Simulation summary

Formula, Symmetry, Functional, Result
Rh2TiS4, C2/m, r2SCAN, elastic stiffness constant C46 -1.3 GPa
Ba3CuPtO6, C2/c, r2SCAN, elastic stiffness constant C46 -5.8 GPa
Sc3ZrAs4, Cmmm, r2SCAN, elastic stiffness constant C44 52.5 GPa; elastic stiffness constant C55 96.3 GPa; elastic stiffness constant C66 52.4 GPa
Ni2O(BO3), Pnma, r2SCAN+U, elastic stiffness constant C44 44.9 GPa; elastic stiffness constant C55 107 GPa; elastic stiffness constant C66 48.1 GPa
yaroshevskite (Cu9V4O18Cl2), -, r2SCAN, elastic stiffness constant C45 -6.9 GPa; elastic stiffness constant C46 2.3 GPa; elastic stiffness constant C56 -16.2 GPa
NiSeO4, Pmn21, r2SCAN+U, elastic stiffness constant C44 53.8 GPa; elastic stiffness constant C55 49.6 GPa; elastic stiffness constant C66 50.2 GPa
InSbS4, P2/m, r2SCAN+rVV10, elastic stiffness constant C44 10.1 GPa; elastic stiffness constant C55 8.6 GPa; elastic stiffness constant C66 43.2 GPa; elastic stiffness constant C15 0.5 GPa; elastic stiffness constant C25 -2.0 GPa; elastic stiffness constant C35 0.6 GPa
Y2ZrPd3Al3, Amm2, r2SCAN, elastic stiffness constant C44 43.1 GPa; elastic stiffness constant C55 49.3 GPa; elastic stiffness constant C66 66.5 GPa
MoNF3, P-1, r2SCAN+rVV10, elastic stiffness constant C44 20.1 GPa; elastic stiffness constant C55 15.2 GPa; elastic stiffness constant C66 10.3 GPa; elastic stiffness constant C14 -0.7 GPa; elastic stiffness constant C15 -11.2 GPa; elastic stiffness constant C16 0.5 GPa
Zr5Ga3O, P63/mcm, r2SCAN, elastic stiffness constant C11 250 GPa; elastic stiffness constant C12 99.9 GPa; elastic stiffness constant C13 75.6 GPa; elastic stiffness constant C33 225 GPa; elastic stiffness constant C44 88.3 GPa
BaZnCo2F8, P-1, r2SCAN+U, elastic stiffness constant C24 11.6 GPa; elastic stiffness constant C25 -0.5 GPa; elastic stiffness constant C26 16.7 GPa; elastic stiffness constant C34 12.5 GPa; elastic stiffness constant C35 -4.8 GPa; elastic stiffness constant C36 6.4 GPa
Ca2Cu4AlSi3, P-4m2, r2SCAN, elastic stiffness constant C11 181 GPa; elastic stiffness constant C12 31.9 GPa; elastic stiffness constant C13 73.9 GPa; elastic stiffness constant C33 154 GPa; elastic stiffness constant C44 61.1 GPa; elastic stiffness constant C66 49.9 GPa